DFT results

## BaMoO6P (P312, No. 149)
PBEsol results
heat of formation: -2.32 eV per atom

## Mo2Se3Te5W2 (Cm, No. 8), at a pressure of 2 GPa
HSE06 results
computed minimum direct band gap: 1.376 eV